Simulation summary

orthorhombic InGaAs2 in #31 was studied in DFT-PBEsol, where its mean atomic volume equals 25.4 Å^3/atom.
orthorhombic Ni2GaPO6 in #63 was studied in PBE+U, where its unit-cell edge length a equals 7.905 Å, its unit cell dimension b equals 11.87 Å and its length of lattice vector c equals 5.303 Å.
trigonal YbReMnSb2 in #156 (at p = 2 GPa) was studied in MS2 (remark: 4f levels left out), where its computed VBM–CBM gap equals 0.00 eV.
Within optB88-vdW, monoclinic GaAlN2 in #8 (Cm configuration, 44% heteroatomic pairs) (remark: doubtful: it includes the strain energy of another functional's geometry) is found to have a relative energy taking the Cm atomic ordering with 50% unlike-species pairs as zero of 1.267 meV/atom.
Within PET-MAD-S 1.6 (machine-learned potential), tetragonal RuAl2 in #139 is found to have a ΔE_f of -0.75 eV per atom.
Within PBE+D3(BJ), tetragonal VWN2Se2 in #123 ((001) biaxial strain, ε = -1.5%) (remark: doubtful: the average over energy may be far from the value at the Fermi level itself, and can even change the other way) is found to have a density of electronic states g(E) within roughly 0.2 eV on either side of the Fermi level of 0.657 states/eV per atom and a spin polarisation of the electronic states near the Fermi level of 19.72 %.
Within DFT-r2SCAN, cubic K2TaNbO6 in #225 (remark: without LO-TO splitting) is found to have a top zone-centre optical mode of 911 1/cm.
Within DFT-r2SCAN, Hf2CSi in Pmmn (at 3 GPa) is found to have a mean atomic volume of 15.4 Å^3/atom.
trigonal Zn6S4SeTe in #156 was studied in DFT-r2SCAN, where its ΔE_f equals -0.85 eV per atom.
hexagonal Ti3C2Ge in #194 was studied in DFT (LDA), where its density of electronic states g(E) within roughly 0.4 eV on either side of the Fermi level equals 0.296 states/eV per atom.
orthorhombic Ru2NS in #25 was studied in DFT (LDA), where its mass density equals 8.761 g/cm³, its mean distance to the closest neighbouring atom equals 2.186 Å, its unit-cell edge length a equals 2.733 Å, its unit cell dimension b equals 2.891 Å, its length of lattice vector c equals 5.954 Å and its average distance from the N site to its 6 nearest neighbors equals 2.114 Å.
Within DFT-PBEsol, WNbC2 in Pmm2 is found to have a mass density of 11.56 g/cm³, a mean distance to the closest neighbouring atom of 2.200 Å, a unit-cell edge length a of 2.844 Å, a unit cell dimension b of 2.955 Å, a length of lattice vector c of 5.140 Å and an average distance from the Nb site to its 6 nearest neighbors of 2.250 Å.